* SrCoReO₆ [P4/nmm]: r2SCAN+U density 6.13 g/cm³, energy above competing phases 131 meV/atom
* MnO [Cccm]: r2SCAN+U density 4.83 g/cm³; vs experiment: MnO (manganosite, Fm-3m): density = 5.44 g/cm³
* U₃As₄ [R3̄m]: DFT (PBE) density 9.13 g/cm³, energy above competing phases 319 meV/atom, cohesive energy 4.83 eV/atom, states at Fermi level 0.87 per eV per atom
* HfGeBr₆ [R3̄]: HSE06+D3 density 5.29 g/cm³
* Ca(IO3)2 [C2/c]: r2SCAN meta-GGA density 4.43 g/cm³, energy above competing phases 33 meV/atom, cohesive energy 3.49 eV/atom; vs experiment: Ca(IO3)2 (monoclinic, P21/c): density = 4.519 g/cm³ (288 K)
* lanthanum orthoarsenate [I4₁/amd]: r2SCAN meta-GGA density 5.13 g/cm³, cohesive energy 5.62 eV/atom
* MnPCl₈ [I4̄]: DFT (PBE) density 1.51 g/cm³, energy above competing phases 12 meV/atom, cohesive energy 2.67 eV/atom
* Ba2TiReO6 [P4/mmm]: r2SCAN+U density 7.75 g/cm³, energy above competing phases 5 meV/atom
* NaRuIrO₆ [P312]: r2SCAN+rVV10 density 6.15 g/cm³, energy above competing phases 47 meV/atom, cohesive energy 4.70 eV/atom
* PdClF [Pmn2₁]: r2SCAN meta-GGA density 5.16 g/cm³, energy above competing phases 69 meV/atom, cohesive energy 3.06 eV/atom
* Rb2Tl8S5 [C2/m]: r2SCAN+rVV10 density 6.85 g/cm³, energy above competing phases 32 meV/atom, cohesive energy 2.96 eV/atom
* dilithium hexafluoroiridate [P3̄1m]: r2SCAN meta-GGA density 5.69 g/cm³, energy above competing phases 8 meV/atom, cohesive energy 4.12 eV/atom
* CaC₂O₄Cl₂ [Fdd2]: DFT (PBE) density 1.65 g/cm³, energy above competing phases 57 meV/atom, cohesive energy 5.32 eV/atom
* barium vanadium trisulfide [Fdd2]: r2SCAN meta-GGA density 4.09 g/cm³, cohesive energy 4.67 eV/atom; vs experiment: BaVS3 (hexagonal, P63/mmc): density = 4.28 g/cm³ (X-ray diffraction)
* U₂Si [P6/mmm]: r2SCAN meta-GGA density 15.72 g/cm³, cohesive energy 5.29 eV/atom, states at Fermi level 1.56 per eV per atom
* CdCr₂O₇ [R3̄c], spin-unpolarized: r2SCAN+U density 3.03 g/cm³